Within PBEsol, P substituting for Te (4-fold site) in Zr₄BTe₄ in C2/m (1 in 12) is found to have a substitution energy of 0.58 eV.
A neutral vacancy on the Ti sublattice in a sheet of ZrTi₂Se₆ (27-atom cell, from the pure elements) was studied in r2SCAN, where its formation energy E_f equals 5.33 eV.
Lu substituting for Y (14-fold site) in Y₆PdIn₂ in P6̄2m (1 in 18) was studied in MS-PBEl (remark: doubtful: it includes the strain energy of another functional's geometry), where its substitution energy equals 0.00 eV.
Hg substituting for Cd in ordered RbMg₀.₅Cd₀.₅F₃ in Fm3̄m (1 in 4) was studied in HSE06, where its unit cell dimension a equals 8.531 angstrom, its mean dopant-site bond length (CN = 6) equals 2.286 angstrom and its relative change in volume per atom equals 1.010 %.
Within BEEF-vdW, Pb substituting for In (next to 1 As and 3 Sb) in ordered In₀.₅Al₀.₅As₀.₅Sb₀.₅ in P3m1 (1 in 8) is found to have a substitution energy of 1.00 eV.
Within PBEsol, a neutral Rh-on-Zn antisite in ordered Mg₀.₅Zn₀.₅Rh₂Ga in P4/mmm (32-atom cell) is found to have a density of states within about 0.4 eV of the Fermi energy of 0.449 states/eV per atom.
Within HSEsol, the (001) Y₂InN surface in Cmcm (9.6 Å film) is found to have a density of states within about 0.2 eV of the Fermi energy of 0.431 states/eV per atom.
Within HSE06, a neutral vacancy on the Nb sublattice (3-fold site) in Nb₅B₂As in Fmmm (32-atom cell) is found to have a density of states within about 0.4 eV of the Fermi energy of 0.289 states/eV per atom.
A neutral Al vacancy (4-fold site) in LaAl3Si in I4mm (25-atom cell) was studied in v2-sregTM, where its density of states within about 0.4 eV of the Fermi energy equals 0.466 states/eV per atom.
Within r2SCAN, CsHgBrI2 in P21/m is found to have a formation energy per atom of -1.17 eV/atom.
Within HSE06, Pb substituting for Ti in Ti4O5 in I4/m (1 in 16) (remark: doubtful: the cell isn't fully relaxed) is found to have a density of states within about 0.4 eV of the Fermi energy of 0.227 states/eV per atom.
FrAg2CuS2 in C2/m was studied in r2SCAN, where its theoretical bandgap energy equals 2.04 eV.